Within DFT (PBEsol), a (001) thin film of Lu₂ZrO₅ (about 11 Å thick (on the ordered crystal's own axes)) is found to have an electron affinity of 1.39 eV.
hexagonal BaTiO3 (P63/mmc) was studied in HSE06 hybrid DFT, where its calculated widest gap near the Fermi level equals 3.321 eV and its calculated gap between filled and empty levels equals 3.321 eV. Experiment gives BaTiO3 (P4mm) a band gap of 3.3 eV (n-type).
Within AM05, Si substituting for C in YRhBC (P4/nmm) (1 in 8) is found to have a density of states within about 0.4 eV of the Fermi level of 0.340 states/eV per atom.
Pb substituting for P in a sheet of LiAlP2S6 (1 in 8) was studied in r2SCAN meta-GGA, where its calculated widest gap near the Fermi level equals 1.793 eV and its calculated gap between filled and empty levels equals 0.325 eV.